First-principles data

GaSbO4 (space group C2/m, no. 12) (+2.25% shear strain between [010] and [001]) was studied in HSE12, where its calculated smallest direct gap equals 3.842 eV.

CdI3 (space group C2, no. 5) (+0.8% biaxial strain in the (100) plane) was studied in DD-r²SCANH, where its calculated smallest direct gap equals 3.564 eV and its median energy of the optical transitions equals 7.325 eV.

Within r2SCAN, La3O4At (space group P4/mmm, no. 123) is found to have a calculated smallest direct gap of 3.326 eV.

Within MGGAC, MgPb4S2Se3 (space group R3m, no. 160) is found to have a calculated smallest direct gap of 1.620 eV.

Within LDA, SnSi3O8 (space group C2) is found to have a calculated smallest direct gap of 3.417 eV.

C5H7N3O3 (space group P2_1/c, no. 14) was studied in rMGGAC, where its calculated smallest direct gap equals 2.547 eV.

Within HSE06+D3(BJ), Bi2Se3 (space group P-3m1) is found to have a calculated smallest direct gap of 0.787 eV. As measured, Bi2Se3 (tetradymite, R-3m) has a band gap of 0.27 eV (298 K).

ordered In0.2Ga0.8N (space group Cm, no. 8) (at 6 GPa) was studied in PBEsol+D3(BJ), where its calculated smallest direct gap equals 1.204 eV. Experimentally, In0.2Ga0.8N (alloy, P63mc) has a band gap of 2.4 eV (film, 298 K, n-type, corrected for Fermi energy using interpolated electron mass, resonant Raman scattering).